compound; system; method; result
the fourth intermediate in the aqueous cleavage of the Si-N bond of Si(NHSiH3)(NH2)2-NHSiH3 (a cluster model of silicon nitride) by water; "3 further explicit waters, in pure water, associative path; at this point: adduct"; ωB97M-V/SMD//B3LYP-D4; "Si–N(leaving group) Wiberg bond index 0.67; intrinsic atomic orbital partial charge on the central silicon atom 1.72 e; IAO partial charge of the leaving nitrogen atom -1.20 e; Wiberg bond index of the newly formed Si–O bond 0.89"
second intermediate in the aqueous cleavage of the Si-N bond of SiCl(OH)2-NHSiH3 (a cluster model of nitride with leftover Cl) by H2F3⁻; "3 further explicit waters, etchant at 1 mol/L, associative path; at this point: adduct"; ωB97M-V/SMD//B3LYP-D4; "Si–N(leaving group) Wiberg bond index 0.46; intrinsic atomic orbital partial charge on the central silicon atom 1.80 e; IAO partial charge of the leaving nitrogen atom -0.95 e; Wiberg bond index of the newly formed Si–F bond 0.58"
sixth transition state in the aqueous cleavage of the Si-N bond of Si(NH2)2(OH)-N(SiH3)2 (a cluster model of silicon nitride) by HF with HCl; "3 further explicit waters, etchant at 1 mol/L, its parts already together, associative path; at this point: Si-N breaks"; ωB97M-V/SMD//B3LYP-D4; "Si–N(leaving group) Wiberg bond index 0.14; intrinsic atomic orbital partial charge on the central silicon atom 1.85 e; IAO partial charge of the leaving nitrogen atom -1.15 e"
second reaction intermediate for hydrolysing the Si–N bond of Si(NH2)2(OH)–NHSiH3 (a cluster representing silicon nitride) under acid conditions with H3O⁺ in water; "1 further explicit water, etchant at 1 mol/L, associative path; at this point: adduct"; ωB97M-V/SMD//B3LYP-D4; "Si–N(leaving group) Wiberg bond index 0.77; intrinsic atomic orbital partial charge on the central silicon atom 1.80 e; IAO partial charge of the leaving nitrogen atom -1.19 e"
seventh transition state in the aqueous cleavage of the Si-N bond of Si(NH2)3-N(SiH3)2 (a cluster model of silicon nitride) by water (helped by H3PO4); "3 further explicit waters, etchant at 1 mol/L, associative path; at this point: Si-N breaks"; ωB97M-V/SMD//B3LYP-D4; "Si–N(leaving group) Wiberg bond index 0.14; intrinsic atomic orbital partial charge on the central silicon atom 1.78 e; IAO partial charge of the leaving nitrogen atom -1.16 e"
first transition state in the aqueous cleavage of the Si-N bond of Si(SiH3)2(NH2)-NHSiH3 (a cluster model of silicon-rich nitride) by F⁻; "3 further explicit waters, etchant at 1 mol/L, associative path; at this point: Si-F forms"; ωB97M-V/SMD//B3LYP-D4; "Si–N(leaving group) Wiberg bond index 0.79; intrinsic atomic orbital partial charge on the central silicon atom 1.02 e; IAO partial charge of the leaving nitrogen atom -1.16 e; Si-F WBO (bond being formed) 0.18"
the third intermediate in the aqueous cleavage of the Si-N bond of SiF3-NHSi(NH2)3 (a cluster model of silicon nitride) by water; "3 further explicit waters, in pure water, associative path; at this point: adduct"; ωB97M-V/SMD//B3LYP-D4; "Si–N(leaving group) Wiberg bond index 0.44; intrinsic atomic orbital partial charge on the central silicon atom 2.01 e; IAO partial charge of the leaving nitrogen atom -0.95 e; Wiberg bond index of the newly formed Si–O bond 0.74"
the intermediate in the aqueous cleavage of the Si-N bond of Si(OPO(OH)2)(OH)2-NHSiH3 (a cluster model of nitride in phosphoric acid) by H2PO4⁻; "3 further explicit waters, etchant at 1 mol/L, associative path; at this point: adduct"; ωB97M-V/SMD//B3LYP-D4; "Si–N(leaving group) Wiberg bond index 0.40; intrinsic atomic orbital partial charge on the central silicon atom 1.86 e; IAO partial charge of the leaving nitrogen atom -0.93 e"
the fourth transition state in the aqueous cleavage of the Si-N bond of SiF3-NHSi(NH2)3 (a cluster model of silicon nitride) by OH⁻; "3 further explicit waters, etchant at 1 mol/L, associative path; at this point: Si-N breaks"; ωB97M-V/SMD//B3LYP-D4; "Si–N(leaving group) Wiberg bond index 0.26; intrinsic atomic orbital partial charge on the central silicon atom 1.97 e; IAO partial charge of the leaving nitrogen atom -0.97 e"
second intermediate species in Si–N bond rupture through attack of HF2⁻ on SiF3-N(SiH3)2 (a molecular model of silicon nitride) in aqueous medium; "6 further explicit waters, etchant at 1 mol/L, associative path; at this point: adduct"; ωB97M-V/SMD//B3LYP-D4; "Si–N(leaving group) Wiberg bond index 0.59; intrinsic atomic orbital partial charge on the central silicon atom 1.94 e; IAO partial charge of the leaving nitrogen atom -1.33 e"
the first intermediate in the aqueous cleavage of the Si-N bond of Si(OH)3-NHSi(OH)3 (a cluster model of silicon nitride) by HO2⁻ (keeping its O-O bond); "3 further explicit waters, etchant at 1 mol/L, associative path; at this point: adduct"; ωB97M-V/SMD//B3LYP-D4; "Si–N(leaving group) Wiberg bond index 0.72; intrinsic atomic orbital partial charge on the central silicon atom 1.82 e; IAO partial charge of the leaving nitrogen atom -1.21 e"
first intermediate in the aqueous cleavage of the Si-N bond of SiF3-N(SiH3)2 (a cluster model of silicon nitride) by F⁻; "1 further explicit water, etchant at 1 mol/L, associative path; at this point: adduct"; ωB97M-V/SMD//B3LYP-D4; "Si–N(leaving group) Wiberg bond index 0.73; intrinsic atomic orbital partial charge on the central silicon atom 2.00 e; IAO partial charge of the leaving nitrogen atom -1.34 e"